Computed values

gaseous Mo(CO)5(OH2), name: aquapentacarbonylmolybdenum; B2GP-PLYP-D3(BJ)//ωB97X-D3(BJ) (remark: not checked against measurements); vertical ionization energy 8.01 eV; adiabatic ionization energy 7.70 eV; vertical electron affinity 0.87 eV; adiabatic electron affinity (the anion is in loosely held pieces) 1.40 eV; anion vertical detachment energy (the anion is in loosely held pieces) 2.45 eV
low quartz (SiO2), complex formed by a tin atom occupying a silicon lattice site and a magnesium atom occupying a silicon lattice site (Sn_Si–Mg_Si), total magnetic moment 1 μB for q = +1 and 0 μB for q = 0; HSE06 (remark: it has rearranged away from the named sites; the same atoms are lower as another defect; such values missed their lab check); relaxation energy (charge +1, from the geometry of charge 0) 1.61 eV; Huang Rhys factor (charge +1, from the geometry of charge 0) 49; effective phonon energy (charge +1, along the +1/0 configuration coordinate) 28 meV; relaxation energy (charge 0, from the geometry of charge +1) 1.93 eV; Huang Rhys factor (charge 0, from the geometry of charge +1) 48; effective phonon energy (charge 0, along the +1/0 configuration coordinate) 35 meV
amorphous In-Ga-Zn oxide (In:Ga:Zn = 3:1:1), O atom (bonded to 2 In and 1 Ga; to 2 In, 1 Ga and 1 Zn without the defect; 2.94 Å from the defect) at an O vacancy holding one H (charge +1; as H on metal; the missing O was bonded to 3 In; nearest metals In at 2.0 Å, In at 2.1 Å, In at 2.2 Å, In at 3.2 Å and Ga at 3.6 Å); r2SCAN (remark: such values missed their lab check; a learned potential made the glass); quadrupole coupling C_Q of ¹⁷O 3.69 MHz; field-gradient asymmetry η 0.87
zinc-blende GaAs (F-43m), V on Ga's site, neutral, 2 unpaired electrons, 1e20 defects/cm³; r2SCAN + T-matrix and Boltzmann transport (remark: this method missed its lab check; leaves out scattering by the defect's spin or reorientation); mean phonon-defect scattering rate from the mass change alone (0.5 THz) 0.00079 ns⁻¹; mean phonon-defect scattering rate from the mass change alone (1 THz) 0.015 ns⁻¹; mean phonon-defect scattering rate from the mass change alone (1.5 THz) 0.11 ns⁻¹; mean phonon-defect scattering rate from the mass change alone (2 THz) 0.81 ns⁻¹; mean phonon-defect scattering rate from the mass change alone (3 THz) 3.9 ns⁻¹; mean phonon-defect scattering rate from the mass change alone (4 THz) 0.63 ns⁻¹
free pair of neutral oxygen and bismuth atoms, minimum-energy electronic state among those found; scalar-relativistic r2SCAN; highest occupied orbital energy (0.5 Å apart) -4.07 eV; highest occupied orbital energy (0.6 Å apart) -3.43 eV; highest occupied orbital energy (0.7 Å apart) -2.23 eV; highest occupied orbital energy (0.8 Å apart) -2.70 eV; highest occupied orbital energy (0.9 Å apart) -2.85 eV; highest occupied orbital energy (1 Å apart) -4.09 eV
unimolecular decomposition of WOCl4(OH2)(g) to WOCl3(OH2)(g) and Cl(g); ωB97M-V//ωB97X-D3(BJ) (remark: not checked against measurements); bond dissociation energy at 0 K 2.44 eV
AlNi (Pm-3m), N bound to the Ni vacancy, N coordination: 1 Ni + 4 Al, incl. E_f(V_Ni) vs. elemental Ni, N source: NH3, H2 released; RPBE on rescaled r2SCAN geometries (remark: not checked against measurements); solution energy (without zero-point energy) 2.77 eV; solution energy (with zero-point energy from r2SCAN) 2.37 eV
bare Ge(100) in the p(2×2) buckled-dimer reconstruction, Mo atom (in C5MoO5; bonded to 5 C, and to 2 Ge of the surface) of reacted Mo(CO)6 (split into C5MoO5 (on Ge) and CO (on Ge)), adsorbate coverage of 0.78 per nm²; PBEsol ΔSCF on r2SCAN+rVV10 geometries (remark: not checked against measurements; other products may be lower; less sure for a transition metal in a compound); core-level Mo 3d5/2 binding-energy shift (relative to Mo bonded to 6 C in gaseous hexacarbonylmolybdenum) -1.88 eV
CaAg (Cmcm); PBEsol + Boltzmann transport (remark: the same calculation in r2SCAN missed its lab check); phonon-limited resistivity at 373 K (along a) 17.7 μΩ cm; phonon-limited resistivity at 373 K (along b) 16.0 μΩ cm; phonon-limited resistivity at 373 K (along c) 8.50 μΩ cm; phonon-limited resistivity at 373 K (averaged over directions) 12.7 μΩ cm
amorphous indium gallium zinc oxide with an atomic ratio of In:Ga:Zn = 4:2:3, O atom (neighbours Ga at 1.84 Å (which has 4 O), In at 2.10 Å (5 O), In at 2.13 Å (5 O)), melt-quench model no. 2, without defects, 1 eV smearing, energy calibration from the experimental ZnO peak position; r2SCAN with half a core hole (remark: such values missed their lab check; a learned potential made the glass); onset of the O K-edge absorption (where the cross-section reaches 0.25 Mb) 531.14 eV; centroid of the O K-edge absorption (over 528 to 548 eV) 538.90 eV; peak energy of the O K-edge absorption (1st of 2 peaks) 534.0 eV; peak energy of the O K-edge absorption (2nd of 2 peaks) 540.2 eV
cubic GaSb, aluminum at an interstitial site (Al_i); HSE06 + a hydrogenic model with r2SCAN's band mass (remark: an unsure finite-size correction; a lower state may be missing; spin-orbit coupling matters here, and is left out; this method missed its lab check); transition level above valence band (+1/0) 0.88 eV; transition level below conduction band (+1/0) 0.00 eV
Si-C cleavage by HF(aq) in Si(CH2SiH3)F2-CH2SiH3 (cluster model for SiC or SiCO), plus 3 explicit H2O, etchant conc. 1 M, proceeding associatively; ωB97M-V/SMD//B3LYP-D4 (remark: this method missed its lab check; the change with temperature is unreliable); Gibbs energy barrier at 80 °C (largest rise from the reactants or any minimum reached first) 167.0 kJ/mol; log10 of the Eyring rate per bond in s⁻¹ (80 °C, 1 mol/L of etchant) -11.8
O2 adsorbed at the a-Si3N4 surface with 4.3 nm⁻² NH2 and 4.3 nm⁻² NH, coverage 0.86 per nm², reacted: split into O (on N) and O (on Si), 1 O-O bond opened; r2SCAN+rVV10 (remark: not checked against measurements; one small patch, and a learned potential made the glass; the surface is metastable, as it has a lower form; other products may be lower); reactive adsorption energy from the gas (negative if exothermic) -0.33 eV
the reaction HF* → F* + H* on Mo(110) precovered with 11.6 C per nm², 1.12 nm² cell; rev-vdW-DF2 (remark: this method missed its lab check on clean surfaces' barriers; the surface itself rearranges; the layer rearranges into a lower form than its reference; an adsorbed state may be short-lived; the layer has a lower arrangement that the search missed; counts from the reactant's rearranged layer; the search may have missed a lower arrangement of the layer; may include a further rebuilding of the surface); activation barrier from the adsorbed reactant 0.43 eV
Heusler Rh2CuSn (Fm-3m), (110) top surface, current in that plane and perpendicular to [1-10], single crystal with fully diffuse surfaces; r2SCAN + a Boltzmann size-effect model (remark: not checked against measurements; its bulk resistivity comes from a calculation that missed its lab check); thin-film resistivity at 295 K (5 nm thick) 14.5 μΩ cm; thin-film resistivity at 295 K (10 nm thick) 10.5 μΩ cm; thin-film resistivity at 295 K (20 nm thick) 8.02 μΩ cm
gaseous Mo(O2CH)3, name: tris(formato)molybdenum; PBE0-D3(BJ)//ωB97X-D3(BJ) (remark: not checked against measurements); vertical ionization energy 8.78 eV; adiabatic ionization energy 8.03 eV; vertical electron affinity 0.31 eV; adiabatic electron affinity 1.25 eV; anion vertical detachment energy 3.34 eV
bare CoSi2(111), ending in a Si-Co-Si trilayer, C atom (in C4F5; bonded to 2 C, and to Co of the surface) of reacted hexafluorobutadiene (split into C4F5 (on Co and Si) and F (on Si)), coverage 0.91 per nm²; RPBE ΔSCF on r2SCAN+rVV10 geometries (remark: not checked against measurements; other products may be lower); core-level C 1s binding-energy shift (relative to C bonded to 2 C and F in gaseous C4F6, after adding the adsorbate-free surface's work function) -5.64 eV
ferroelectric orthorhombic ZrO2, yttrium atom occupying a zirconium lattice site (Y_Zr); r2SCAN with HSE06 band edges + a polaron self-interaction correction (remark: a charge may not be stable; such peaks were too low in GaN; this method missed its lab check on levels); emission peak if radiative (electron capture at charge 0) 3.69 eV
diamond (C), substitutional molybdenum impurity (Mo_C), total magnetic moment 2 μB for q = 0 and 1 μB for q = -1; r2SCAN (remark: such values missed their lab check); emission width at 0 K (electron capture at charge 0) 0.11 eV; emission width at 0 K (hole capture at charge -1) 0.12 eV
W (Im-3m), freestanding 4.04-nm-thick (110)-oriented thin film, 18 atomic layers thick, [1-1-1] transport direction, T = 300 K; PBEsol on rescaled r2SCAN geometries (remark: not checked against measurements); ballistic conductance per width (Fermi level shifted by -0.2 eV) 47.8 G₀/nm; ballistic conductance per width (Fermi level shifted by -0.1 eV) 48.0 G₀/nm; ballistic conductance per width (Fermi level shifted by +0.1 eV) 55.6 G₀/nm; ballistic conductance per width (Fermi level shifted by +0.2 eV) 60.9 G₀/nm
clean Cu(111) surface, band of the bend of CH bonded to two C (mixed with the bend of CH bonded to two C and Cu; bend of NH bonded to C and two Cu; the 2nd highest in wavenumber of 8 such; one mode per cell) at the reacting site after the step aniline → NHPh* + H* (aniline dissociates at a bond to H), lateral cell size 0.9 nm²; r2SCAN+rVV10 (remark: the product may have lower forms); share of the named motion in the band 39 %
amorphous form of InGaZnO4, Ga atom (with a share of the trapped electrons; neighbours O at 1.87, 1.88 and 1.93 Å; nearest metal In at 2.66 Å; 2.78 Å from the defect) at interstitial H (charge -1; as a hydroxyl; nearest metals Zn at 2.4 Å, Zn at 2.4 Å, Zn at 2.5 Å, In at 2.7 Å and Ga at 2.8 Å); HSE06 ΔSCF on r2SCAN geometries (remark: not checked against measurements; a learned potential made the glass; metals trap two of the electrons, and in HSE06 such forms are almost never as stable as charge +1; includes a lasting rearrangement of the glass; without the cell's charged background, about 0.2 eV higher per unit of positive charge); core-level Ga 2p binding-energy shift (relative to its element's mean in the defect-free film) -0.21 eV
CF2 on the bare In0.5Ga0.5As(110) surface, coverage 0.69 × 10¹⁴ cm⁻², molecular state; r2SCAN+rVV10 (remark: the alloy is an ordered stand-in; a bond of the surface opens); deformation energy of the surface 1.29 eV; deformation energy of the adsorbate 0.24 eV; interaction energy of the deformed adsorbate and surface -3.03 eV; nonlocal dispersion term of the adsorption energy -0.17 eV; zero-point energy change on adsorption 0.07 eV; highest harmonic wavenumber of the adsorbate 1029 cm-1
HF/anatase-TiO2(101) (coverage 3.4 nm⁻², clean starting surface), removal of one surface atom as H2O(g), lateral cell area of 1.16 nm²; rev-vdW-DF2//r2SCAN+rVV10 (remark: not checked against measurements; a rebuilt layer, which a real surface needn't reach; an upper bound); removal energy (at the easiest site found, with any ligands taken from the surface) 1.00 eV